Simulation summary

GGA-PBEsol predicts that a neutral Ga-on-Au antisite (10-fold site) in Au7GaSn2Sb2 [I4/mmm] (24-atom cell, from the pure elements) (remark: doubtful) has an E_form of -0.13 eV.

PET-OMat-S (machine-learned potential) gives neutral hydrogen in an interstitial position in CsCl₂ [I4/mmm] (Cl-rich environment, 30 atoms per supercell) an E_form of 2.33 eV.

SevenNet-l3i5 (machine-learned potential) predicts that a neutral missing aluminum atom in AlPt₂ScCa [I-4m2] (45-atom supercell, elemental reference states) has an E_form of 1.92 eV.

MACE-MPA-0 (machine-learned potential) predicts that neutral interstitial carbon in Zr₆CN₂ [P-31m] (27-atom supercell, elemental reference states) has an E_form of -1.44 eV.

GGA-PBEsol gives neutral interstitial lutetium in LuRa₂SbO₆ [Fm-3m] (30-atom supercell, elemental reference states) (remark: doubtful) an E_form of 7.30 eV.

SevenNet-l3i5 (machine-learned potential) gives a neutral Pd vacancy in LaPd2O4 [I41/a] (28-atom cell, from the pure elements) an E_form of 2.99 eV.

rMS-RPBEl gives a neutral indium antisite on the bismuth site in BiInO₄ [P2/c] (24-atom supercell, elemental reference states) (remark: doubtful: it includes the strain energy of another functional's geometry) an E_form of 1.05 eV.

HSE06 predicts that a neutral In vacancy (site 2 of 2) in AgCuIn4 [Fmmm] (24-atom cell, from the pure elements) (remark: doubtful: it includes the strain energy of another functional's geometry) has an E_form of 0.80 eV.

r2SCAN-L gives a neutral missing palladium atom in Ni₃PdB₂ [Fmm2] (36-atom supercell, elemental reference states) (remark: doubtful: it includes the strain energy of another functional's geometry) an E_form of 0.52 eV.

r²SCAN gives a neutral missing nickel atom (site 2 of 7) in CuNi₁₄Pt [Amm2] (48-atom supercell, elemental reference states) an E_form of 1.78 eV.

BEEF-vdW predicts that a neutral Cu-on-Ni antisite (site 6 of 7) in CoNi14Cu [Amm2] (48-atom cell, from the pure elements) (remark: doubtful: it includes the strain energy of another functional's geometry) has an E_form of 0.24 eV.

PET-MAD-S 1.6 (machine-learned potential) predicts that a neutral missing copper atom in Cu₆Mg₆Ca [P6/mmm] (39-atom supercell, elemental reference states) has an E_form of 0.97 eV.

AM05 predicts that neutral interstitial barium in Cr₂Ba₃S₆ [R-3c] (44-atom supercell, elemental reference states) (remark: not the ground state; doubtful: it includes the strain energy of another functional's geometry) has an E_form of -0.06 eV.

GGA-PBEsol gives a neutral missing cobalt atom in Ni₂CoY₃ [P4/mmm] (24-atom supercell, elemental reference states) an E_form of 0.41 eV.

r²SCAN gives neutral oxygen in an interstitial position in AlFe₈ [I4/mmm] (Al-rich environment, 27 atoms per supercell) an E_form of -1.42 eV.

HSE06 predicts that a neutral Nb vacancy (site 3 of 5) in Nb14VPt [P4/mmm] (32-atom cell, from the pure elements) (remark: doubtful: it includes the strain energy of another functional's geometry) has an E_form of 2.04 eV.